Ba4NTe2Cl [P4mm] by r²SCAN+rVV10 → ρ 4.79 g/cm^3, energy relative to competing phases 131 meV per atom, E_coh per atom 4.26 eV/atom
rhombohedral lithium metaaluminate (LiAlO₂) [R3̄m] by an optimally tuned hybrid (PBE-based) → calculated direct–fundamental bandgap difference (optimally tuned hybrid functional) 0.00 eV, optimally tuned αSR 36.4 %, spread of the Wannier function used for tuning 0.86 Å²
tetragonal LiO₄RbW [I4̄] by r2SCAN meta-GGA → calculated Eg 5.5 eV
rhombohedral sodium hexahydroxostannate(IV) (Na₂Sn(OH)₆) [R3̄] by r²SCAN+rVV10 → ρ 3.19 g/cm^3, energy relative to competing phases 9 meV per atom, E_coh per atom 3.91 eV/atom [experiment: density = 3 g/cm³ (hexagonal, single crystal)]